compound	space group	theory	remark	E − E(Pn-3m ordering) [meV/atom]
Ni2InSn3	P-4m2	BEEF-vdW	doubtful: it includes the strain energy of another functional's geometry	2.924